At the DFT-r2SCAN level, F_i diffusion in Hf (P6_3/mmc, #194) (at the highest saddle for diffusion in three dimensions, F next to 3 Hf) shows a ħω of F (softer of two modes perpendicular to the path, fixed host) of 52 meV and a higher F vibrational frequency ħω normal to the jump path in a rigid host lattice of 54 meV.